Simulation summary

| Compound | Space group | Theory | Enthalpy of formation [eV atom⁻¹] |
|---|---|---|---|
| RhLiRb$_{2}$H$_{6}$ | P-3m1, #164 | GGA-PBEsol | -0.43 |